Relaxed structures from a DFT study of O2 adsorbed on Ru(0001) precovered with 5.9 CH3 per nm²

They can include metastable forms and reference structures, such as a clean host or a free molecule. Learned potentials proposed many of the starting structures, and made any amorphous part.

A slab (C6H18O2Ru64), relaxed in rev-vdW-DF2 with the first 32 atoms held:
90
Lattice="10.8425 0 0 -5.4212 9.3898 0 0 0 22.5" pbc="T T F"
Ru 0 1.565 6
Ru 2.711 1.565 6
Ru 5.421 1.565 6
Ru 8.132 1.565 6
Ru -1.355 3.912 6
Ru 1.355 3.912 6
Ru 4.066 3.912 6
Ru 6.777 3.912 6
Ru -2.711 6.26 6
Ru 0 6.26 6
Ru 2.711 6.26 6
Ru 5.421 6.26 6
Ru -4.066 8.607 6
Ru -1.355 8.607 6
Ru 1.355 8.607 6
Ru 4.066 8.607 6
Ru 1.355 0.783 8.138
Ru 4.066 0.783 8.138
Ru 6.777 0.783 8.138
Ru 9.487 0.783 8.138
Ru 0 3.13 8.138
Ru 2.711 3.13 8.138
Ru 5.421 3.13 8.138
Ru 8.132 3.13 8.138
Ru -1.355 5.477 8.138
Ru 1.355 5.477 8.138
Ru 4.066 5.477 8.138
Ru 6.777 5.477 8.138
Ru -2.711 7.825 8.138
Ru 0 7.825 8.138
Ru 2.711 7.825 8.138
Ru 5.421 7.825 8.138
Ru 2.721 1.546 10.266
Ru 0.001 1.553 10.258
Ru 5.414 1.562 10.271
Ru 8.145 1.569 10.267
Ru -1.371 3.908 10.261
Ru 1.366 3.918 10.265
Ru 4.074 3.918 10.275
Ru 6.787 3.896 10.278
Ru -2.698 6.246 10.263
Ru 2.726 6.242 10.263
Ru 0.005 6.26 10.254
Ru 5.413 6.257 10.27
Ru -4.066 8.609 10.264
Ru -1.343 8.615 10.253
Ru 1.348 8.602 10.259
Ru 4.082 8.601 10.258
Ru 9.458 0.737 12.338
Ru 1.345 0.82 12.337
Ru 6.818 0.772 12.323
Ru 0.023 3.089 12.311
Ru 2.682 3.101 12.321
Ru 5.427 3.127 12.326
Ru -1.294 5.465 12.338
Ru 1.316 5.486 12.341
Ru 6.782 5.508 12.32
Ru -2.739 7.816 12.313
Ru 2.736 7.85 12.307
Ru 5.471 7.813 12.347
Ru 4.098 0.786 12.369
Ru 8.123 3.153 12.379
Ru 4.035 5.449 12.376
Ru -0.01 7.816 12.356
O 0.011 5.667 14.007
C 2.719 9.345 14.044
C 1.296 2.362 14.054
C -4.023 7.067 14.053
O -0.007 7.159 14.213
H 9.029 0.429 14.53
H 7.245 0.488 14.458
C 4.336 0.915 14.498
H 1.274 1.337 14.505
H 0.416 2.907 14.484
H 2.203 2.865 14.474
C 7.981 3.346 14.512
C 3.916 5.283 14.514
H 6.786 6.03 14.473
H -3.104 7.547 14.482
H 5.949 7.606 14.508
H 2.66 8.299 14.45
H 4.671 1.912 14.834
H 5.039 0.158 14.876
H 6.956 3.164 14.88
H 8.315 4.331 14.869
H 4.597 4.5 14.89
H 2.898 5.064 14.868
H 4.225 6.246 14.95
H 3.352 0.716 14.951
H 8.644 2.585 14.955

A slab (C6H18O2Ru64), relaxed in rev-vdW-DF2 with the first 32 atoms held:
90
Lattice="10.8425 0 0 -5.4212 9.3898 0 0 0 22.5" pbc="T T F"
Ru 0 1.565 6
Ru 2.711 1.565 6
Ru 5.421 1.565 6
Ru 8.132 1.565 6
Ru -1.355 3.912 6
Ru 1.355 3.912 6
Ru 4.066 3.912 6
Ru 6.777 3.912 6
Ru -2.711 6.26 6
Ru 0 6.26 6
Ru 2.711 6.26 6
Ru 5.421 6.26 6
Ru -4.066 8.607 6
Ru -1.355 8.607 6
Ru 1.355 8.607 6
Ru 4.066 8.607 6
Ru 1.355 0.783 8.138
Ru 4.066 0.783 8.138
Ru 6.777 0.783 8.138
Ru 9.487 0.783 8.138
Ru 0 3.13 8.138
Ru 2.711 3.13 8.138
Ru 5.421 3.13 8.138
Ru 8.132 3.13 8.138
Ru -1.355 5.477 8.138
Ru 1.355 5.477 8.138
Ru 4.066 5.477 8.138
Ru 6.777 5.477 8.138
Ru -2.711 7.825 8.138
Ru 0 7.825 8.138
Ru 2.711 7.825 8.138
Ru 5.421 7.825 8.138
Ru 0.003 6.262 10.23
Ru 0.009 1.565 10.261
Ru 2.717 1.561 10.269
Ru 5.422 1.572 10.251
Ru 8.142 1.566 10.26
Ru -1.334 3.908 10.28
Ru 1.351 3.914 10.286
Ru 4.082 3.893 10.273
Ru 6.781 3.904 10.257
Ru -2.71 6.248 10.261
Ru 2.705 6.245 10.27
Ru 5.434 6.264 10.271
Ru -4.074 8.598 10.266
Ru -1.332 8.61 10.262
Ru 1.351 8.598 10.258
Ru 4.088 8.591 10.266
Ru 1.396 0.757 12.327
Ru 4.04 0.772 12.332
Ru 6.81 0.766 12.318
Ru 9.454 0.751 12.313
Ru 2.727 3.144 12.331
Ru 5.465 3.123 12.345
Ru 8.118 3.152 12.342
Ru 6.794 5.437 12.332
Ru -1.305 5.482 12.335
Ru 4.043 5.462 12.308
Ru 0.007 7.817 12.343
Ru -2.711 7.858 12.305
Ru 2.723 7.869 12.313
Ru -0.021 3.048 12.386
Ru 5.425 7.785 12.382
Ru 1.373 5.435 12.455
O -0.107 5.774 14.021
C -2.648 9.387 14.041
C 2.631 9.372 14.045
C 6.808 3.901 14.071
C 2.753 4.694 14.077
O -0.059 7.238 14.224
H 7.134 0.498 14.444
H 2.841 3.596 14.363
H 3.759 5.137 14.354
H -2.6 8.339 14.437
H 1.898 0.484 14.529
H 3.689 0.504 14.455
H 8.929 0.463 14.531
C -0.117 2.831 14.525
H 5.897 3.377 14.473
H 7.685 3.396 14.544
H 6.79 4.935 14.499
C 5.419 7.679 14.529
H 2.569 8.331 14.456
H 2.037 5.117 14.802
H -0.994 2.276 14.887
H 0.783 2.332 14.918
H -0.165 3.852 14.933
H 4.526 7.169 14.918
H 6.309 7.152 14.906
H 5.432 8.703 14.934

A slab (C6H18O2Ru64), relaxed in rev-vdW-DF2 with the first 32 atoms held:
90
Lattice="10.8425 0 0 -5.4212 9.3898 0 0 0 22.5" pbc="T T F"
Ru 0 1.565 6
Ru 2.711 1.565 6
Ru 5.421 1.565 6
Ru 8.132 1.565 6
Ru -1.355 3.912 6
Ru 1.355 3.912 6
Ru 4.066 3.912 6
Ru 6.777 3.912 6
Ru -2.711 6.26 6
Ru 0 6.26 6
Ru 2.711 6.26 6
Ru 5.421 6.26 6
Ru -4.066 8.607 6
Ru -1.355 8.607 6
Ru 1.355 8.607 6
Ru 4.066 8.607 6
Ru 1.355 0.783 8.138
Ru 4.066 0.783 8.138
Ru 6.777 0.783 8.138
Ru 9.487 0.783 8.138
Ru 0 3.13 8.138
Ru 2.711 3.13 8.138
Ru 5.421 3.13 8.138
Ru 8.132 3.13 8.138
Ru -1.355 5.477 8.138
Ru 1.355 5.477 8.138
Ru 4.066 5.477 8.138
Ru 6.777 5.477 8.138
Ru -2.711 7.825 8.138
Ru 0 7.825 8.138
Ru 2.711 7.825 8.138
Ru 5.421 7.825 8.138
Ru 8.126 1.568 10.249
Ru 5.437 1.538 10.27
Ru 0.006 1.579 10.264
Ru 2.719 1.561 10.265
Ru -1.345 3.901 10.277
Ru 1.357 3.901 10.257
Ru 4.061 3.925 10.266
Ru 6.793 3.911 10.269
Ru 5.421 6.247 10.263
Ru -2.703 6.259 10.26
Ru 0.001 6.252 10.265
Ru 2.735 6.252 10.266
Ru -4.046 8.603 10.273
Ru -1.361 8.607 10.255
Ru 1.351 8.616 10.267
Ru 4.068 8.602 10.253
Ru 1.325 0.754 12.331
Ru 4.055 0.808 12.341
Ru 9.531 0.755 12.305
Ru 2.734 3.104 12.329
Ru 5.366 3.128 12.299
Ru -1.388 5.48 12.345
Ru 1.359 5.515 12.312
Ru 6.803 5.497 12.334
Ru 0.027 7.808 12.329
Ru 2.668 7.805 12.32
Ru 5.422 7.857 12.313
Ru 6.809 0.816 12.392
Ru 8.101 3.089 12.391
Ru 0.028 3.168 12.377
Ru 4.098 5.499 12.38
Ru -2.692 7.798 12.353
C 4.066 2.303 14.041
C 1.327 7.104 14.043
C 5.405 9.387 14.049
C -2.701 6.233 14.07
O 7.144 1.276 14.278
O 7.8 2.553 14.28
H 0.882 0.521 14.471
H 9.936 0.515 14.488
H 4.086 1.255 14.453
H 3.191 2.806 14.519
H 4.982 2.794 14.454
C 0.064 3.335 14.52
C 4.198 5.553 14.526
H -1.826 5.716 14.535
H 7.238 5.721 14.49
H 1.349 6.086 14.498
H -2.707 7.275 14.49
H 0.424 7.627 14.464
H 2.204 7.659 14.47
H 5.42 8.359 14.49
H 0.948 2.819 14.928
H -0.85 2.853 14.897
H 0.083 4.372 14.888
H 3.316 5.031 14.93
H 5.098 5.042 14.902
H 4.197 6.58 14.921

A slab (C6H18O2Ru64), relaxed in rev-vdW-DF2 with the first 32 atoms held:
90
Lattice="10.8425 0 0 -5.4212 9.3898 0 0 0 22.5" pbc="T T F"
Ru 0 1.565 6
Ru 2.711 1.565 6
Ru 5.421 1.565 6
Ru 8.132 1.565 6
Ru -1.355 3.912 6
Ru 1.355 3.912 6
Ru 4.066 3.912 6
Ru 6.777 3.912 6
Ru -2.711 6.26 6
Ru 0 6.26 6
Ru 2.711 6.26 6
Ru 5.421 6.26 6
Ru -4.066 8.607 6
Ru -1.355 8.607 6
Ru 1.355 8.607 6
Ru 4.066 8.607 6
Ru 1.355 0.783 8.138
Ru 4.066 0.783 8.138
Ru 6.777 0.783 8.138
Ru 9.487 0.783 8.138
Ru 0 3.13 8.138
Ru 2.711 3.13 8.138
Ru 5.421 3.13 8.138
Ru 8.132 3.13 8.138
Ru -1.355 5.477 8.138
Ru 1.355 5.477 8.138
Ru 4.066 5.477 8.138
Ru 6.777 5.477 8.138
Ru -2.711 7.825 8.138
Ru 0 7.825 8.138
Ru 2.711 7.825 8.138
Ru 5.421 7.825 8.138
Ru -2.7 6.26 10.246
Ru 2.723 6.251 10.249
Ru 0.005 1.573 10.251
Ru 2.705 1.554 10.276
Ru 5.427 1.556 10.25
Ru 8.148 1.58 10.267
Ru -1.359 3.899 10.261
Ru 1.354 3.908 10.265
Ru 4.077 3.926 10.268
Ru 6.793 3.901 10.262
Ru 0.005 6.279 10.271
Ru 5.414 6.254 10.268
Ru -4.061 8.616 10.277
Ru -1.326 8.587 10.26
Ru 1.334 8.59 10.267
Ru 4.079 8.6 10.252
Ru 9.451 0.739 12.315
Ru 1.313 0.822 12.343
Ru 4.066 0.814 12.314
Ru 6.825 0.781 12.323
Ru 2.796 3.107 12.317
Ru 5.415 3.105 12.314
Ru -1.309 5.416 12.345
Ru 6.8 5.503 12.312
Ru -2.729 7.798 12.312
Ru 2.72 7.842 12.304
Ru 5.478 7.801 12.336
Ru 8.092 3.143 12.391
Ru 1.335 5.427 12.352
Ru 4.022 5.5 12.374
Ru 0.054 3.118 12.506
Ru -0.017 7.851 12.537
O -0.003 4.768 13.734
C 4.111 2.303 14.048
C -4.023 7.049 14.046
C 2.692 9.339 14.029
H 1.216 1.009 14.323
C 0.628 1.997 14.277
O -0.051 7.835 14.271
H 7.196 0.473 14.421
H 4.092 1.251 14.448
H 2.592 8.291 14.421
H 3.276 2.845 14.541
H 5.048 2.76 14.456
C 8.027 3.377 14.53
C 3.846 5.576 14.517
H 6.818 6.015 14.474
H -3.106 7.549 14.459
H 5.945 7.572 14.509
H 8.98 0.404 14.556
H -0.298 1.79 14.83
H -2.134 4.182 14.847
H 1.236 2.7 14.865
H 7.02 3.594 14.916
H 4.657 4.967 14.946
H 2.878 5.184 14.868
H 3.949 6.601 14.902
H 8.37 2.438 14.989

A slab (C6H18O2Ru64), relaxed in rev-vdW-DF2 with the first 32 atoms held:
90
Lattice="10.8425 0 0 -5.4212 9.3898 0 0 0 22.5" pbc="T T F"
Ru 0 1.565 6
Ru 2.711 1.565 6
Ru 5.421 1.565 6
Ru 8.132 1.565 6
Ru -1.355 3.912 6
Ru 1.355 3.912 6
Ru 4.066 3.912 6
Ru 6.777 3.912 6
Ru -2.711 6.26 6
Ru 0 6.26 6
Ru 2.711 6.26 6
Ru 5.421 6.26 6
Ru -4.066 8.607 6
Ru -1.355 8.607 6
Ru 1.355 8.607 6
Ru 4.066 8.607 6
Ru 1.355 0.783 8.138
Ru 4.066 0.783 8.138
Ru 6.777 0.783 8.138
Ru 9.487 0.783 8.138
Ru 0 3.13 8.138
Ru 2.711 3.13 8.138
Ru 5.421 3.13 8.138
Ru 8.132 3.13 8.138
Ru -1.355 5.477 8.138
Ru 1.355 5.477 8.138
Ru 4.066 5.477 8.138
Ru 6.777 5.477 8.138
Ru -2.711 7.825 8.138
Ru 0 7.825 8.138
Ru 2.711 7.825 8.138
Ru 5.421 7.825 8.138
Ru 0.006 6.255 10.245
Ru 5.423 6.257 10.245
Ru -0.001 1.573 10.275
Ru 2.712 1.563 10.259
Ru 5.417 1.577 10.267
Ru 8.152 1.559 10.267
Ru -1.334 3.903 10.268
Ru 1.349 3.908 10.269
Ru 4.091 3.901 10.27
Ru 6.769 3.903 10.268
Ru -2.698 6.262 10.268
Ru 2.706 6.263 10.267
Ru -4.058 8.605 10.251
Ru -1.35 8.595 10.272
Ru 1.368 8.583 10.265
Ru 4.064 8.603 10.262
Ru 1.361 0.746 12.332
Ru 4.101 0.752 12.33
Ru 6.723 0.776 12.3
Ru 2.711 3.174 12.322
Ru 8.137 3.169 12.321
Ru -1.38 5.471 12.327
Ru 1.381 5.463 12.335
Ru 4.033 5.46 12.318
Ru 6.82 5.455 12.324
Ru -0.009 7.845 12.333
Ru 5.467 7.819 12.309
Ru 9.458 0.749 12.39
Ru 0.006 3.091 12.392
Ru 5.422 3.125 12.395
Ru -2.74 7.841 12.351
Ru 2.744 7.856 12.387
C -2.692 4.754 14.038
C 2.695 4.796 14.031
C 0.006 9.315 14.043
C -4.076 8.592 14.068
O 9.127 0.219 14.279
O 3.123 8.3 14.273
H 1.794 5.328 14.447
H 0.034 8.264 14.447
H 1.319 0.246 14.475
H 4.547 0.417 14.523
H 6.34 0.421 14.457
C 0.026 2.93 14.532
C 5.406 3.118 14.54
H 8.168 3.718 14.462
H 2.697 3.78 14.492
H -1.786 5.273 14.454
H 3.575 5.346 14.455
H 7.268 5.266 14.498
H 5.847 8.097 14.472
H -3.205 8.091 14.556
H -0.83 2.352 14.908
H 0.947 2.443 14.89
H 4.516 2.599 14.927
H 6.298 2.601 14.925
H 5.403 4.144 14.936
H -0.006 3.947 14.954

A slab (C6H18O2Ru64), relaxed in rev-vdW-DF2 with the first 32 atoms held:
90
Lattice="10.8425 0 0 -5.4212 9.3898 0 0 0 22.5" pbc="T T F"
Ru 0 1.565 6
Ru 2.711 1.565 6
Ru 5.421 1.565 6
Ru 8.132 1.565 6
Ru -1.355 3.912 6
Ru 1.355 3.912 6
Ru 4.066 3.912 6
Ru 6.777 3.912 6
Ru -2.711 6.26 6
Ru 0 6.26 6
Ru 2.711 6.26 6
Ru 5.421 6.26 6
Ru -4.066 8.607 6
Ru -1.355 8.607 6
Ru 1.355 8.607 6
Ru 4.066 8.607 6
Ru 1.355 0.783 8.138
Ru 4.066 0.783 8.138
Ru 6.777 0.783 8.138
Ru 9.487 0.783 8.138
Ru 0 3.13 8.138
Ru 2.711 3.13 8.138
Ru 5.421 3.13 8.138
Ru 8.132 3.13 8.138
Ru -1.355 5.477 8.138
Ru 1.355 5.477 8.138
Ru 4.066 5.477 8.138
Ru 6.777 5.477 8.138
Ru -2.711 7.825 8.138
Ru 0 7.825 8.138
Ru 2.711 7.825 8.138
Ru 5.421 7.825 8.138
Ru 6.776 3.901 10.249
Ru 0.007 6.256 10.246
Ru 0.01 1.574 10.266
Ru 2.707 1.557 10.265
Ru 5.428 1.562 10.262
Ru 8.132 1.569 10.273
Ru -1.347 3.904 10.26
Ru 1.348 3.918 10.274
Ru 4.074 3.922 10.272
Ru 2.719 6.244 10.267
Ru -2.701 6.257 10.262
Ru 5.413 6.25 10.266
Ru -4.058 8.605 10.255
Ru -1.342 8.594 10.268
Ru 1.349 8.611 10.275
Ru 4.069 8.596 10.257
Ru 1.345 0.738 12.338
Ru 4.077 0.81 12.328
Ru 6.817 0.768 12.345
Ru 9.456 0.764 12.318
Ru 2.734 3.109 12.321
Ru 5.379 3.091 12.339
Ru 8.123 3.174 12.342
Ru 6.801 5.449 12.316
Ru 1.331 5.479 12.333
Ru -0.023 7.807 12.332
Ru 5.466 7.833 12.325
Ru -2.736 7.865 12.34
Ru 2.72 7.855 12.313
Ru 0.022 3.085 12.382
Ru -1.347 5.474 12.42
Ru 4.084 5.506 12.375
O 8.05 4.702 13.851
C 4.078 2.316 14.045
C 8.13 0.021 14.058
C -0.064 6.245 14.055
C -4.044 8.529 14.081
H 0.949 5.797 14.33
H 0.036 7.352 14.326
H 1.398 0.158 14.537
H 7.235 0.546 14.489
H 9.017 0.534 14.507
H 4.077 1.282 14.482
H 3.171 2.829 14.458
H 4.962 2.837 14.5
C 0.032 2.933 14.528
C 4.205 5.635 14.518
H -3.162 7.978 14.505
H 5.905 8.007 14.505
H 2.692 8.377 14.488
H -0.767 5.839 14.81
H 0.112 1.898 14.892
H -0.904 3.367 14.918
H 0.882 3.501 14.938
H 3.39 5.03 14.947
H 5.171 5.25 14.885
H 4.088 6.664 14.89
O 8.056 4.775 15.201
